Computed values

At the PET-OMat-S (machine-learned potential) level, the Te_{Cu} defect (site 1 of 2) in Cu3AsS4 (I-42m) (1-in-12 replacement) shows a substitution energy of 1.97 eV. At the HSE06 level, Fe substituting for Ni in NiIn2Te4 (I-4) (1 in 5) (remark: doubtful: the cells may be in different spin or electronic states, so their differences needn't come from the stated change) shows a substitution energy of -6.07 eV. At the r2SCAN+D3(BJ) level, the Te_{Se} defect (site 4 of 7) in Ta2Mo2SSe7 (Pm) (1-in-14 replacement) shows a substitution energy of 0.85 eV. According to HSE06, the Au_{Nb} defect in AlB2-type NbB2 (1-in-8 replacement) (remark: doubtful: it includes the strain energy of another functional's geometry) has a substitution energy of 6.03 eV. According to r²SCAN, the P_{Te} defect in platinum bismuth telluride Pt2Bi3Te (P-3) (1-in-6 replacement) has a substitution energy of 0.56 eV. According to PET-OMat-S (machine-learned potential), Pd substituting for Co in TiCoNiAl (F-43m) (1 in 8) has a substitution energy of -0.19 eV. At the MACE-MPA-0 (machine-learned potential) level, the La_{Nb} defect in anti-NiAs-type NbN (1-in-18 replacement) shows a substitution energy of 0.83 eV. According to r²SCAN, the Ge_{In} defect in intermetallic CuIn (P63/mmc) (1-in-12 replacement) (remark: doubtful: a reported test of magnetic order or of stability may not show what is said of it) has a substitution energy of 0.30 eV. According to HSE06, Pt substituting for Au (next to 3 Au) in La2Au3Cu (Pmm2) (1 in 12) has a substitution energy of -0.59 eV. According to rVV10, the Pb_{Si} defect (site 1 of 2) in SnSiGe2 (P-4m2) (1-in-8 replacement) (remark: doubtful: it includes the strain energy of another functional's geometry) has a substitution energy of 0.56 eV. At the PBEsol level, the N_{C} defect (next to 6 Ti) in titanium tantalum gallium carbide Ti3TaGa2C2 (P3m1) (1-in-8 replacement) shows a substitution energy of -2.24 eV. At the N12 level, the S_{O} defect (site 2 of 3) in NaGeSbO5 (C2/c) (1-in-20 replacement) (remark: doubtful: it includes the strain energy of another functional's geometry) shows a substitution energy of 3.09 eV.